r2SCAN+rVV10 run on vacuum-separated ZrO2 (101) slab containing 5 cation planes and constructed from the tetragonal structure (space group P42/nmc), indexed in a 3.6 × 3.6 × 5.2 Å basis, double-sided HCl adsorption, 3 per side per 45 Å² cell (remark: not checked against measurements) finished: layer-averaged cation Bader charge (cation layer 1 from the surface, mean of top and bottom) = 2.64 e, layer-averaged cation Bader charge (cation layer 2 from the surface, mean of top and bottom) = 2.68 e, layer-averaged cation Bader charge (cation layer 3 from the surface, mean of top and bottom) = 2.68 e
r2SCAN+rVV10 run on slab model of the orthorhombic Pca21 Hf0.5Zr0.5O2 (111) surface (free-standing, 8 cation layers), 4 H2O adsorbed for every 45 Å² of each face, alternately stacked Hf and Zr planes, polar direction parallel to c (remark: not checked against measurements) finished: average cation Bader charge in cation layer 1 (counted from the positive polar surface) = 2.67 e, average cation Bader charge in cation layer 2 (counted from the positive polar surface) = 2.67 e, average cation Bader charge in cation layer 3 (counted from the positive polar surface) = 2.67 e, average cation Bader charge in cation layer 4 (counted from the positive polar surface) = 2.67 e, average cation Bader charge in cation layer 5 (counted from the positive polar surface) = 2.67 e, average cation Bader charge in cation layer 6 (counted from the positive polar surface) = 2.67 e
r2SCAN+rVV10 run on vacuum-separated HfO2 (100) slab containing 2 cation planes and constructed from the nonpolar orthorhombic structure (space group Pbcn), indices based on a 4.9 × 5.7 × 5.2 Å unit cell, bare surfaces (remark: not checked against measurements; the film left that phase as it relaxed, and what it became depends on the search) finished: layer-averaged cation Bader charge (cation layer 1 from the surface, mean of top and bottom) = 2.60 e